Computed values

We ran r²SCAN on a LaMoN3(100) slab (Pna21) and found that its ionization energy is 5.57 eV. When a NaBaAsO4(11-20) slab (P3m1) is calculated with r²SCAN, the ionization energy is 6.03 eV. We ran r²SCAN on a pseudowollastonite-type barium germanate(10-1) slab and found that its ionization energy is 6.17 eV. When an AlGeSiTe(0001) slab (P-3m1) is calculated with r2SCAN+rVV10, the ionization energy is 4.84 eV. When a (10-12)-oriented surface of mercury telluride (HgTe) (P-3m1) is calculated with r2SCAN+rVV10, the ionization energy is 5.23 eV. In the lab, HgTe (F-43m) shows an ionisation energy of 5.5 eV (photoelectric threshold). We ran r2SCAN+rVV10 on the (100) surface of KBiTc2O6 (Pmn21) and found that its ionization energy is 3.55 eV. When the (100) surface of monoclinic CuF2 (P21/c) is calculated with r²SCAN, the ionization energy is 7.36 eV. We ran r²SCAN on the (110) surface of CsCl-type CsI (Pm-3m) and found that its ionization energy is 5.19 eV. As measured, CsI (Pm-3m) has an ionisation energy of 6.45 eV (photoelectric threshold). When the (111) surface of Ba2ZnUO6 (Fm-3m) is calculated with r²SCAN, the ionization energy is 4.65 eV. We ran r²SCAN on an ordered CuI0.75Br0.25(102) slab (I-42m) and found that its ionization energy is 4.89 eV. When a MgBe3SiP4(10-10) slab (P63mc) is calculated with r²SCAN, the ionization energy is 3.52 eV. We ran r2SCAN+rVV10 on a (0001)-oriented surface of thallium(I) sulfide (Tl2S) (P-3m1) and found that its ionization energy is 3.73 eV. When the (0001) surface of BeSiO3 (R-3) is calculated with r²SCAN, the ionization energy is 7.24 eV. We ran r²SCAN on the (210) surface of SrCeBiAuO6 (P2/m) and found that its ionization energy is 5.53 eV. We ran r²SCAN on a (1-11)-oriented surface of calcium carbide (CaC2) (P-1) and found that its ionization energy is 3.20 eV. We ran r2SCAN+rVV10 on a Ca4P2Te(100) slab (I-42d) and found that its ionization energy is 4.41 eV. When a (10-11)-oriented surface of strontium peroxide (SrO2) (P63/mmc) is calculated with r²SCAN, the ionization energy is 3.46 eV. We ran r²SCAN on a Ca2Tc3O8(31-1) slab (C2/m) and found that its ionization energy is 4.60 eV. We ran r2SCAN+rVV10 on an AlSi5B23(010) slab (Cm) and found that its ionization energy is 4.35 eV. We ran r²SCAN on the (011) surface of Ag2SiO3 (P212121) and found that its ionization energy is 5.50 eV. We ran r2SCAN+rVV10 on a Ga4SnSb2Se(102) slab (I-42m) and found that its ionization energy is 4.83 eV. When a MgAl2Se4(0001) slab (R-3m) is calculated with r2SCAN+rVV10, the ionization energy is 5.19 eV. When a K2Sr3Si8(100) slab (P-43m) is calculated with r²SCAN, the ionization energy is 2.58 eV. We ran r2SCAN+rVV10 on a K5NaHg3PbSn2(010) slab (Amm2) and found that its ionization energy is 2.10 eV. When a (001)-oriented surface of aluminum tantalate (AlTaO4) (Pbcn) is calculated with r²SCAN, the ionization energy is 8.13 eV. We ran r2SCAN+rVV10 on a Ca2SnS4(100) slab (I-4) and found that its ionization energy is 4.60 eV. When a (110)-oriented surface of Mg2(CH2O2N)(BO3) (Ama2) is calculated with r2SCAN+rVV10, the ionization energy is 6.09 eV. When a NaCuTe(100) slab (F-43m) is calculated with r2SCAN+rVV10, the ionization energy is 3.22 eV. We ran r²SCAN on the (010) surface of NaAlTe2 (Pmc21) and found that its ionization energy is 4.36 eV. We ran r²SCAN on a Ni3CoO4(100) slab (I4/mmm) and found that its ionization energy is 4.10 eV. When the (0001) surface of Ba3(BO3)2 (R-3c) is calculated with r²SCAN, the ionization energy is 3.93 eV. When a K3TiMn2P3S(010) slab (Cm) is calculated with r2SCAN+rVV10, the ionization energy is 2.46 eV.